Computed values

Within HSE06+D3, GaAlS<sub>3</sub> in Cmc2<sub>1</sub>, orthorhombic is found to have a calculated smallest direct gap of 3.756 eV.
K2CdSi in Cmcm was studied in WC (remark: doubtful: it includes the strain energy of another functional's geometry), where its energy of formation equals -0.02 eV/atom.
Within MN12-SX, Rb2Li2SeTe in P4mm is found to have a calculated band gap of 2.63 eV.
TiPtNiZn in I-4m2, tetragonal was studied in SevenNet-0 (machine-learned potential) (remark: doubtful: it relaxed to a cell whose proportions differ from the given one's by over 8%; without LO-TO splitting), where its top optical phonon equals 181 cm-1.